DFT results

PBEsol run on Sr6SiGeO2 in Imm2 finished: shear sound speed (polycrystalline) = 2.370 km/s, elastic Debye temperature θ_D = 269.5 K
r²SCAN+D3(BJ) run on CdInPS in R3m, +1.2% uniaxial strain along [0001] finished: computed band gap = 1.1 eV